[r2SCAN+rVV10//rev-vdW-DF2] BH2_ads on molybdenum (111) (remark: the same calculation in rev-vdW-DF2 missed its lab check): E_form using BH3 gas and H2 gas as references = -2.73 eV
[rev-vdW-DF2] CH2CH adsorbed on CH-precovered Ir(111) with 7.8 CH per nm², 1.03 nm² cell (remark: this method missed its lab check on clean surfaces): E_form using CH4 gas and H2 gas as references = 1.71 eV
[RPBE//rev-vdW-DF2] CH2_ads on ruthenium (10-11) (remark: the same calculation in rev-vdW-DF2 missed its lab check): E_form using CH4 gas and H2 gas as references = 0.71 eV
[optB88-vdW//rev-vdW-DF2] BF_ads on rhodium (111) (remark: the same calculation in rev-vdW-DF2 missed its lab check): energy of formation from BH3(g), HF(g) and H2(g) = -3.12 eV
[HISS] an O vacancy holding two H in amorphous InGaZnO4, mean over sites, Fermi level at the conduction band minimum, against ½O2 and ½H2 (remark: a learned potential made the glass; not checked against measurements): E_form, charge state +2 = 3.61 eV